Compound; Space group; System; Theory; Filled surface states above valence top [eV]; Tensile surface stress averaged over directions [N/m]
monoclinic O6 Sr2 Te1 Zn1; C2/m, #12; (1 1 0) slab, terminated by a half-occupied layer of Zn over O; r2SCAN; 0.21; -0.8